Simulation summary

## 4H-SiC (P63mc) with Zn on 2.78% of the C sites (1.3×10²¹ cm⁻³), periodic array of neutral dopants, site beside 4 Si (hexagonal), at the undoped r2SCAN lattice, site symmetry 3m, no spin-orbit coupling
TASK on r²SCAN geometries results
remark: not checked against measurements; another form is close in energy, and other methods may prefer it
computed average energy of the next-to-lowest majority-spin dopant-induced band in the gap, from the valence band edge: 1.62 eV
computed E_min − E_VBM of the second-lowest majority-spin impurity band in the gap: 1.40 eV
computed top of the second-lowest majority-spin impurity band in the band gap, measured from the valence-band maximum: 2.34 eV
filling fraction of the second-lowest in-gap impurity band in the majority-spin channel: 81 %
Zn site projection of the second-lowest spin-majority in-gap defect band: 29 %
site-projected weight on the neighbors of Zn (second in-gap impurity band from the bottom, majority spin): 29 %

## monoclinic β-Ga2O3 (C2/m) with 8.33% of the Ga atoms replaced by Mn (3.2×10²¹ cm⁻³), neutral impurity under periodic boundary conditions, site surrounded by 6 O, site-symmetry group m (C_s), cell held at the undoped r2SCAN lattice, without spin-orbit coupling
HSE06 on r²SCAN geometries results
remark: not checked against measurements; another form is close in energy, and other methods may prefer it
computed average energy of the next-to-lowest majority-spin dopant-induced band in the gap, from the valence band edge: 4.04 eV
computed E_min − E_VBM of the second-lowest majority-spin impurity band in the gap: 3.85 eV
computed top of the second-lowest majority-spin impurity band in the band gap, measured from the valence-band maximum: 4.16 eV
filling fraction of the second-lowest in-gap impurity band in the majority-spin channel: 0.0 %
Mn site projection of the second-lowest spin-majority in-gap defect band: 67 %
site-projected weight on the neighbors of Mn (second in-gap impurity band from the bottom, majority spin): 25 %